Calculated properties

1. monoclinic gallium oxide, v_O-v_O complex, charge 0, on the O site with 3 Ga at 1.84 to 1.94 Å, atom: Ga with 5 O at 1.89 to 2.03 Å, 2.1 Å from the defect: DFT-r2SCAN (remark: the vacancy's electrons may be shared out unevenly) ground-state q_Bader(Ga) 1.88 e, Δq_Bader(Ga) relative to the pristine bulk -0.12 e